CHCHCHCHCCHC on the (10-11) surface of ruthenium was studied in rev-vdW-DF2, where its closest C(ads)–Ru(surf) contact equals 2.00 Å and its length of the longest C-C bond within the adsorbed species equals 1.47 Å.